Calculated properties

formula  symmetry  case  functional  remark  result  lab value
Nb2CSi  R-3m  -  GGA-PBE  -  cell volume per atom 14.3 Å^3/atom  -
HfTi3O8  P2  +1.5% isotropic strain within the (001) plane  GGA-PBE  -  longest O bond length in the first coordination shell 2.223 angstrom; ε⊥ (normal to the (001) plane) -1.247 %  -
GeScSb3S7  P3m1  ε_[0001] = -2%, uniaxial  rVV10  -  unit-cell parameter a 3.921 angstrom; c 21.13 angstrom; crystallographic density Dx 4.175 g/cm3; mean nearest-neighbor separation 2.682 angstrom; shortest S–X distance (X in the first shell) 2.535 angstrom; longest S bond length in the first coordination shell 2.976 angstrom  -
PtPdNi2Si4  Pm  -  GGA-PBE  -  unit-cell parameter a 5.418 angstrom; b-axis length 3.475 angstrom; c 5.883 angstrom; crystallographic density Dx 7.964 g/cm3; mean nearest-neighbor separation 2.364 angstrom; angle between the a and c axes of the conventional cell 90.04 deg  -
CoNi2Al3  P4/mmm  [100]–[001] shear strain: +6.75%  GGA-PBEsol  -  theoretical E_gap 0.00 eV  -
NiPt3Si4  I4mm  -  MACE-MPA-0 (machine-learned potential)  -  modulus of rigidity (Hill average) 67.83 GPa; Hill-averaged Young's modulus 182.3 GPa; elastic stiffness constant C11 278.0 GPa; elastic stiffness constant C12 126.6 GPa; elastic stiffness constant C13 138.2 GPa; elastic stiffness constant C33 432.9 GPa  -
NaLi2Mn6O12  P-3  -  PBE+U  -  enthalpy of formation -2.00 eV atom⁻¹  -
PbAl2HfO6  P4/mmm  -  MACE-MPA-0+D3(BJ) (machine-learned potential)  -  cell volume per atom 10.3 Å^3/atom  -
In3GaN4  P-43m  +3.6% isotropic strain within the (110) plane  GGA-PBEsol  -  crystallographic density Dx 6.475 g/cm3; mean nearest-neighbor separation 2.070 angstrom; shortest Ga–X distance (X in the first shell) 1.992 angstrom; longest Ga bond length in the first coordination shell 2.028 angstrom; ε⊥ (normal to the (110) plane) -2.353 %  -
4H-Si  -  -  GGA-PBEsol  -  direction-averaged hole mass mh (harmonic mean) 0.285 m0  Si (Fd-3m): hole mass 0.49 m_e (300 K)
CdZnSSe  Pmm2  +3.6% uniaxial strain along [010], other dimensions held  r²SCAN  -  direction-averaged hole mass mh (harmonic mean) 0.324 m0  -
Ag3Zn3AlSn  Pm  -  SevenNet-0 (machine-learned potential)  -  bulk modulus 66 GPa  -
Ni7Si4  P-6m2  -0.5% isotropic strain within the (0001) plane  GGA-PBE  -  near-Fermi-level density of states (DOS, window half-width ≈ 0.4 eV) 0.473 states/eV per atom  -
Ca2TiFeO6  P4/mmm  -  GGA-PBEsol  -  crystallographic density Dx 4.298 g/cm3; mean nearest-neighbor separation 2.017 angstrom; unit-cell parameter a 3.804 angstrom; c 7.470 angstrom; average distance from the Ca site to its 12 nearest neighbors 2.674 angstrom  -
Ag5Ge2  R-3m  +1% isotropic strain within the (10-10) plane  PET-OMat-S (machine-learned potential)  -  total energy per atom referenced to zero strain 0.591 meV per atom; mean in-plane stress σ∥ (positive = tensile) 0.521 GPa  -
GeSbCl  P3m1  -  PET-OMAD-S (machine-learned potential)  doubtful: it relaxed to a cell whose proportions differ from the given one's by over 8%; without LO-TO splitting  highest optical phonon frequency at Γ 161 cm-1  -